Computed values

Within HSE06, HgCaBr$_{2}$ in R-3m is found to have a calculated minimum direct energy gap of 4.233 eV, a harmonic average of the effective mass of holes over crystal directions of 1.294 mₑ, an elastic stiffness coefficient c$_{11}$ of 18.93 GPa, an elastic stiffness coefficient c$_{12}$ of 4.00 GPa, an elastic stiffness coefficient c$_{13}$ of 0.30 GPa and an elastic stiffness coefficient c$_{33}$ of 1.71 GPa.
Ag$_{2}$Au$_{2}$Ca$_{2}$SiGe$_{3}$ in C2 was studied in HSE06, where its average DOS within approximately ±0.4 eV of the Fermi level equals 0.254 states/eV per atom and its ΔE$_{mix}$ vs. I-4m2 CaAuAgGe$_{2}$ and I-4m2 CaAuAgSi$_{2}$ equals -0.202 meV/atom.
Within PET-OMat-S+D3(BJ) (machine-learned potential), Ga$_{2}$I$_{3}$Br in C2 is found to have a bulk modulus K of 10 GPa.
Within MACE-MPA-0 (machine-learned potential), B$_{5}$N$_{2}$P$_{2}$As in R3m is found to have a formation energy from the elements of -0.14 eV per atom.
Au$_{4}$PdSc in C2/m was studied in PET-OMAD-S (machine-learned potential) (remark: without LO-TO splitting), where its highest-frequency Γ mode without LO–TO splitting equals 218 1/cm.
Within HSE06, AuSnSb in P3m1 (at 6 GPa) is found to have a volume per atom of 23.1 Å^3/atom.
AuAsCO in P2$_{1}$/m was studied in HSE06+D3(BJ), where its electron effective mass m* equals 0.63 mₑ.
SnPd$_{2}$Au in P4/mmm (at the lattice parameters of AuAg$_{2}$Sn) was studied in LDA, where its average DOS within approximately ±0.2 eV of the Fermi level equals 0.486 states/eV per atom and its mean magnitude of the group velocity on the Fermi surface equals 5.445 10⁵ m/s.
Sn$_{3}$Ge$_{3}$SeS$_{3}$Te$_{2}$ in Cm was studied in LDA (remark: doubtful: it includes the strain energy of another functional's geometry), where its formation energy from the elements equals -0.31 eV per atom.
Within r2SCAN, Al$_{4}$NbEr in F-43m is found to have a maximum site-projected spin moment of 2.928 Bohr magnetons.
SiP in P63/mmc was studied in r2SCAN+D3(BJ), where its average DOS within approximately ±0.2 eV of the Fermi level equals 0.191 states/eV per atom, its mean magnitude of the group velocity on the Fermi surface equals 10.78 10⁵ m/s and its energy per atom referenced to the R-3m structure equals 284.3 meV/atom.
Heusler SnRh$_{2}$Mn was studied in PBEsol, where its average DOS within approximately ±0.2 eV of the Fermi level equals 0.517 states/eV per atom, its mean magnitude of the group velocity on the Fermi surface equals 4.137 10⁵ m/s, its spin polarisation near the Fermi level equals 2.63 % and its maximum site-projected spin moment equals 3.814 Bohr magnetons.
Within LDA, Al$_{2}$GaB$_{2}$Sb$_{5}$ in Imm2 is found to have a volume per atom of 23.5 Å^3/atom.
Within TASK, SrY2O4 in Cmcm (remark: doubtful) is found to have a harmonic average of the effective mass of holes over crystal directions of 1.656 mₑ.
3R-WS2 in R3m (+4.5% shear strain between [11-20] and [0001]) was studied in HSE06+D3, where its frequency of the lowest Γ-point optical mode (negative values denote imaginary frequencies) equals 308.8 1/cm.
Within HSE06, SnAg$_{5}$ in R32 (under biaxial strain of +3.6% in the (10-10) plane) (remark: without LO-TO splitting) is found to have a highest-frequency Γ mode without LO–TO splitting of 134 1/cm.